DFT results

crystal, symmetry, functional, result
Na₂LaIrO₆, "P2₁/c, #14", r2SCAN, shortest Ir–O bond length 1.89 angstrom; shortest La–O bond length 2.34 angstrom; shortest Na–O bond length 2.36 angstrom
Ti₆Nb₂Al, "C2/m, #12", r2SCAN, rigidity modulus 35.4 GPa; Young's modulus (Y) 97.3 GPa; Poisson's coefficient ν 0.37; volumetric mass density 5.37 g/cm3; bulk modulus −V(∂P/∂V) 127 GPa; elastic anisotropy index Aᵁ 4.0
NaLaCd₂O₄, "I4/mmm, #139", r2SCAN, electronic band gap at the r2SCAN level without SOC 0.92 eV
LiBaIn, "I4/mmm, #139", r2SCAN, volume per atom 33.6 Å3/atom
LiUO₂(PO₄)·4H₂O, "P4/n, #85", r2SCAN + SOC, valence-band spin splitting Δv 0.00 meV; spin-splitting parameter α of the valence band 0.00 eV Å; spin-orbit-induced spin splitting in the conduction band 0.00 meV; conduction band spin splitting parameter αc 0.00 eV Å
ScMnFeSi2, I-4m2, r2SCAN, imaginary dielectric function ε2 (interband only) at 3 eV 12; imaginary dielectric function ε2 (interband only) at 5 eV 9.5
NaAg₂Br₃, "I4/mmm, #139", r2SCAN+rVV10 shifted to the HSE06 gap, theoretical E_onset − Eg 1.66 eV; energy at which direct absorption first reaches 10 per micrometre 4.31 eV; absorption coefficient at 589 nm from direct transitions 0.00 per μm; maximum theoretical PV efficiency for a 0.5-micrometer-thick absorber (direct absorption only) 0.0 %
ZnGa₂Te₄, "I-42m, #121", r2SCAN shifted to the HSE06 gap + SOC, n⊥c (λ = 589 nm) 3.49; refractive index along the c axis at 589 nm 3.54